(110)-oriented tetragonal Co4PtNi4 surface (space group I4/mmm, #139), 15.9 Å film by PBEsol → surface formation energy 3.0 J/m^2
chalcopyrite CuGaTe2, Se_Cu defect, 1 in 16 by r2SCAN → computed max. energy gap near E_F 0.363 eV, computed E_gap (HOMO-LUMO) 0.227 eV [measured: CuGaTe2 (I-42d): band gap 1.24 eV (300 K, p-type)]
rhombohedral CsAcS2 (space group R3m, #160) by PET-MAD-S 1.6 (machine-learned potential) → heat of formation -2.2 eV/atom
(110)-oriented zircon-type YbVO4 surface, 7.4 Å film by PET-OMat-S (machine-learned potential) → surface formation energy 0.8 J/m^2
RuIr2Si2 (space group P-3m1) by r2SCAN → N(E) within ~0.4 eV of E_F 0.531 states/eV per atom
orthorhombic CaAg2SiS4 (space group I222, #23) by r2SCAN0 → computed band gap 2.5 eV
anti-ThCr2Si2-type La2BiO2 by mBEEF → N(E) within ~0.4 eV of E_F 0.166 states/eV per atom
monoclinic Mo2SeTe3 (space group Cm, #8), 2D slab, 2 layers by HSE06 (remark: doubtful) → electron affinity (EA) 4.2 eV
(10-10)-oriented hexagonal MgCu2 surface (space group P63/mmc, #194), 8.5 Å film by PBEsol → work function 3.8 eV
(001)-oriented tetragonal Nb4CrN5 surface (space group I4/m, #87), 4.3 Å film by PBEsol → total magnetic moment per atom 0.3 Bohr magnetons per atom
monoclinic Ga2Al2NP3 (space group Pm, #6) by r2SCAN+SOC → computed max. energy gap near E_F 1.016 eV, computed E_gap (HOMO-LUMO) 1.016 eV
(010)-oriented monoclinic Ti5V3C2N2 surface (space group Cm, #8), 3.4 Å film by LDA → N(E) within ~0.2 eV of E_F 0.947 states/eV per atom
monoclinic V2Co3 (space group P21/m, #11) by r2SCAN → N(E) within ~0.4 eV of E_F 1.128 states/eV per atom
(110)-oriented tetragonal Ir2InGa surface (space group P4/mmm, #123), 12.6 Å film by MACE-MPA-0 (machine-learned potential) → surface formation energy 1.4 J/m^2
tetragonal BaNbNiAs2 (space group I-4m2, #119), neutral V_As defect, 25-atom cell, from the pure elements by r2SCAN+rVV10 → defect formation energy 3.3 eV
SrInAlTe4, (100) thin film, about 12 Å thick (on the ordered crystal's own axes), with Se for the outermost Te by HISS → electron affinity (EA) 4.0 eV
triclinic BaIrPtS5O (space group P1, #1) by HSE06 → largest local magnetic moment (spin contribution) 0.379 Bohr magnetons
(100)-oriented tetragonal ZrPdAg surface (space group I4mm, #107), 8.7 Å film by r2SCAN → surface formation energy 2.0 J/m^2
La2RhPt3Si4 (space group P-4m2), Ni substituting for Si (site 3 of 3), 6.25% Ni by PBEsol (remark: doubtful: the average over energy may be far from the value at the Fermi level itself, and can even change the other way) → N(E) within ~0.4 eV of E_F 0.516 states/eV per atom
(001)-oriented orthorhombic Ti2VO6 surface (space group Pnnm, #58), 12.4 Å film by r2SCAN → ionization energy 4.4 eV
orthorhombic MoP2 (space group Cmc21, #36), Al_Mo defect, 1 in 12 by SOGGA → N(E) within ~0.4 eV of E_F 0.217 states/eV per atom
monoclinic Au4In (space group C2/m, #12), neutral In_Au defect, 30-atom cell by HSE06 → N(E) within ~0.4 eV of E_F 0.219 states/eV per atom
B-Nb2O5 by DD-r2SCANH → computed max. energy gap near E_F 4.578 eV, computed E_gap (HOMO-LUMO) 4.578 eV [measured: Nb2O5 (phase not stated): band gap 3.4 eV (n-type)]
(11-20)-oriented trigonal SrZn2F6 surface (space group P-31m, #162), 8.0 Å film by HSE06 → mean NN distance 2.030 Å, film thickness measured between the outermost atomic centers 7.182 Å, separation of the closest pair of atoms 1.914 Å